Simulation summary

HSE06 ΔSCF on r2SCAN geometries gives a Zn atom (neighbours O at 1.88, 1.88 and 2.00 Å; nearest metal Ga at 3.11 Å; 2.64 Å from the defect) at interstitial H (charge +1; as a hydroxyl; nearest metals Zn at 2.6 Å, In at 2.6 Å, In at 2.7 Å, Ga at 3.4 Å and Ga at 3.4 Å) in amorphous InGaZnO4 cooled from the melt at 270 K/ps (remark: not checked against measurements; a learned potential made the glass; without the cell's charged background, about 0.2 eV higher per unit of positive charge) a Zn 2p core-level shift (CLS) from the mean Zn binding energy in the pristine film of 0.54 eV.
ωB97M-V//ωB97X-D3(BJ) gives gaseous LaFCl2 (name: dichlorofluorolanthanum) a vertical ionization energy of 11.24 eV.